Calculated properties

At the optB88-vdW level, Ti₂WCo₃Ge₃ (titanium tungsten cobalt germanide) [Amm2] (remark: doubtful: it includes the strain energy of another functional's geometry) shows a heat of formation of -0.34 eV atom⁻¹.

At the PET-OMat-S (machine-learned potential) level, Co3PtAl4 [Im-3m] shows a heat of formation of -0.65 eV atom⁻¹.

According to rVV10, Al₃GaSn₄Te₄ (aluminum gallium tin telluride) [Pm] has a heat of formation of -0.19 eV atom⁻¹.

At the rMS-RPBEl level, LiBSe₂ [I4̄2d] shows a heat of formation of -0.55 eV atom⁻¹.

At the revTPSS level, La2Ag4AlCdIn2 [P4mm] (remark: doubtful: it includes the strain energy of another functional's geometry) shows a heat of formation of -0.24 eV atom⁻¹.

According to SevenNet-l3i5 (machine-learned potential), YNi2CuGa4 [R-3m] has a heat of formation of -0.43 eV atom⁻¹.

At the PET-OMat-S (machine-learned potential) level, Ga13CN [R3m] shows a heat of formation of 0.12 eV atom⁻¹.

According to GGA-PBEsol, Hf₉Ta₂NbO₃ (hafnium tantalum niobium oxide) [P3̄m1] has a heat of formation of -1.07 eV atom⁻¹.